First-principles data

## bare Ru(0001), reaction Ru(EtCp)2 → C14H17Ru* + H* (by C-H scission; Ru(EtCp)2 = bis(ethylcyclopentadienyl)ruthenium) at a full inhibitor layer of 1-hexyne (bound by BuCCH → C6H9* + ½ H2; 6.3 per nm²), less one molecule per cell,, 1.57 nm² cell
r2SCAN+rVV10 results
reacting C-H distance at the transition state: 1.69 Å
reacting H-Ru distance at the transition state: 1.86 Å
reacting C-Ru distance at the transition state: 2.35 Å